BaCuGaSn2 in #107
functional: PET-OMat-S (machine-learned potential)
shear modulus (Hill average): 25.42 GPa
Young's modulus (Hill average): 64.89 GPa
elastic constant C11: 67.38 GPa
elastic constant C12: 34.81 GPa
elastic constant C13: 38.65 GPa
elastic constant C33: 77.98 GPa

ordered Sc0.5Al0.5N in #156
functional: PBEsol
shear modulus (Hill average): 61.82 GPa
Young's modulus (Hill average): 164.5 GPa
elastic constant C11: 270.6 GPa
elastic constant C12: 127.1 GPa
elastic constant C13: 133.1 GPa

Li3Ti3Ir3SnSi2 in #44
functional: PBEsol
shear modulus (Hill average): 91.22 GPa
Young's modulus (Hill average): 232.7 GPa
highest zone-centre vibration of the computed cell: 490.3 cm⁻¹
energy of mixing from LiTiIrSn and LiTiIrSi in the F-43m structure: 11.15 meV/atom
Poisson's ratio (Hill average): 0.275
longitudinal speed of sound in a polycrystal: 5.648 km/s

MgHfRuRh in #216
functional: PET-MAD-S 1.6 (machine-learned potential)
shear modulus (Hill average): 84.01 GPa
Young's modulus (Hill average): 213.4 GPa
elastic constant C11: 287.5 GPa
elastic constant C12: 88.25 GPa
elastic constant C44: 74.95 GPa
Poisson's ratio (Hill average): 0.270

LuZr3In2 in #164
functional: PET-OMat-S (machine-learned potential)
shear modulus (Hill average): 42.23 GPa
Young's modulus (Hill average): 108.6 GPa
elastic constant C11: 150.7 GPa
elastic constant C12: 75.43 GPa
elastic constant C13: 38.46 GPa
elastic constant C33: 157.3 GPa

CaMg5P4 in #164
functional: SevenNet-l3i5+D3(BJ) (machine-learned potential)
shear modulus (Hill average): 26.26 GPa
Young's modulus (Hill average): 70.03 GPa
elastic constant C11: 110.1 GPa
elastic constant C12: 64.52 GPa
elastic constant C13: 44.33 GPa
elastic constant C33: 107.4 GPa

Pt2Ag5 in #12
functional: EAM (force field)
shear modulus (Hill average): 41.55 GPa
Young's modulus (Hill average): 112.7 GPa
Poisson's ratio (Hill average): 0.356
longitudinal speed of sound in a polycrystal: 3.658 km/s
transverse speed of sound in a polycrystal: 1.731 km/s
elastic Debye temperature: 230.6 K

ordered ZnSe0.8Te0.2 in #44
functional: PET-OMAD-S+D3(BJ) (machine-learned potential)
shear modulus (Hill average): 26.26 GPa
Young's modulus (Hill average): 69.35 GPa
Poisson's ratio (Hill average): 0.321
longitudinal speed of sound in a polycrystal: 4.196 km/s
transverse speed of sound in a polycrystal: 2.156 km/s
elastic Debye temperature: 254.1 K

aluminum niobate in #65
functional: MACE-MPA-0 (machine-learned potential)
shear modulus (Hill average): 99.05 GPa
Young's modulus (Hill average): 254.6 GPa
energy relative to the I-4m2 structure: -18.40 meV/atom
Poisson's ratio (Hill average): 0.285
longitudinal speed of sound in a polycrystal: 8.326 km/s
transverse speed of sound in a polycrystal: 4.563 km/s

CsCuS in #194
functional: PET-OMAD-S (machine-learned potential)
shear modulus (Hill average): 29.61 GPa
Young's modulus (Hill average): 72.88 GPa
elastic constant C11: 105.2 GPa
elastic constant C12: 32.30 GPa
elastic constant C13: 18.78 GPa
elastic constant C33: 68.30 GPa

ordered Cd0.5Hg0.25Zn0.25Se in #156
functional: PBEsol
shear modulus (Hill average): 16.56 GPa
Young's modulus (Hill average): 45.05 GPa
elastic constant C11: 74.57 GPa
elastic constant C12: 43.71 GPa
elastic constant C13: 38.51 GPa
elastic constant C33: 92.34 GPa

ordered Cd0.25Hg0.25Zn0.5Se in #111
functional: PET-OMAD-S (machine-learned potential)
shear modulus (Hill average): 20.96 GPa
Young's modulus (Hill average): 55.87 GPa
elastic constant C11: 71.80 GPa
elastic constant C12: 46.57 GPa
elastic constant C13: 47.76 GPa
elastic constant C33: 74.33 GPa

CsRbAuF6 in #8
functional: PBEsol
shear modulus (Hill average): 9.00 GPa
Young's modulus (Hill average): 23.40 GPa
Poisson's ratio (Hill average): 0.300
longitudinal speed of sound in a polycrystal: 2.415 km/s
transverse speed of sound in a polycrystal: 1.292 km/s
elastic Debye temperature: 163.6 K

TiSiC2 in #160
functional: SevenNet-l3i5 (machine-learned potential)
shear modulus (Hill average): 53.92 GPa
Young's modulus (Hill average): 145.1 GPa
elastic constant C11: 287.5 GPa
elastic constant C12: 111.6 GPa
elastic constant C13: 87.83 GPa
elastic constant C33: 262.2 GPa

ordered Y2Si0.5Ge0.5S in #119
functional: PBEsol
shear modulus (Hill average): 52.40 GPa
Young's modulus (Hill average): 129.7 GPa
elastic constant C11: 202.7 GPa
elastic constant C12: 24.05 GPa
elastic constant C13: 22.08 GPa
elastic constant C33: 200.4 GPa

Li3TaTe4 in #215
functional: PET-OMat-S (machine-learned potential)
shear modulus (Hill average): 2.59 GPa
Young's modulus (Hill average): 6.97 GPa
elastic constant C11: 19.42 GPa
elastic constant C12: 1.58 GPa
elastic constant C44: 0.74 GPa
Poisson's ratio (Hill average): 0.346